Q: What does rev-vdW-DF2 give for the reaction Co(CH₂CHCH₂)* + H* → Co* + CH₃CHCH₂* on Al/Co-terminated CoAl(110) (remark: the program warned about an electronic state)?
A: The d(Co–C) at the transition state for the bond being cleaved is 2.07 angstrom, the TS C···H distance (bond formation) is 1.55 angstrom, the ν‡ (magnitude of the imaginary frequency, fixed slab) is 925 1/cm, the net Bader charge on the adsorbate in the activated complex is -0.70 e and the change in forward activation energy on including zero-point energy is -0.07 eV.